a-SiO2 surface, OH coverage 4.1 nm⁻², reaction O-H* + SiH3(NSi2H6) → O-SiH2(NSi2H6)* + H2 (first ligand exchange), in-plane supercell area 1.45 nm² / RPBE//r2SCAN+rVV10 (remark: r2SCAN+rVV10 missed its lab check on barriers; one patch of a glass that a learned potential made) / Ea from the adsorbed state: 1.03 eV / ETS relative to separated reactants: 1.60 eV / reverse barrier height with respect to the products in their adsorbed state: 2.27 eV / overall reaction barrier, maximum energy rise from any state to a subsequent state, including product desorption: 1.60 eV
Si(100)-(2×1) surface with every surface dimer terminated by one H per atom, etch step (*Si)2(*SiH)Si(OH) + HF(g) → (*Si)2SiF(OH) + *SiH2 (HF breaking the Si-Si dimer bond), 1.18 nm² slab cell / ωB97M-V//r2SCAN+rVV10 (remark: r2SCAN+rVV10 missed its lab check on barriers) / Ea from the adsorbed state: 1.75 eV / transition state energy with respect to the separated reactants: 1.23 eV / energy barrier for the back reaction: 2.89 eV